## Mg2HfZrN4 (space group P2/m, No. 10)
r²SCAN results
theoretical VBM–CBM gap: 1.50 eV

## TiIrP (space group P-62m, No. 189)
HSE results
average volume per atom: 13.7 Å^3/atom

## AuGeAs2 (space group C2/m, No. 12)
GGA-PBEsol results
lowest optical-branch frequency at the BZ center (negative for an imaginary mode): 53.69 cm-1

## YBiO2I2 (space group P4mm, No. 99)
rVV10 results
lowest optical-branch frequency at the BZ center (negative for an imaginary mode): 48.13 cm-1

## orthorhombic CsPbBr3 (space group Pnma, No. 62)
HSE results
theoretical lowest direct band-gap energy E_dir: 3.876 eV

## LiSi2As3 (space group Imm2, No. 44)
SevenNet-l3i5 (machine-learned potential) results
average volume per atom: 22.1 Å^3/atom

## YMoN3 (space group P21/m, No. 11)
AM05 results
average volume per atom: 15.1 Å^3/atom

## Ga2NP (space group R3m, No. 160), -2% uniaxial strain parallel to [1-100]
WC results
average DOS within approximately ±0.2 eV of the Fermi level: 0.074 states/eV per atom